Q: What does SevenNet-l3i5 (machine-learned potential) give for OI-HfO2?
A: The energy relative to the Pca21 phase is -19.25 meV per atom.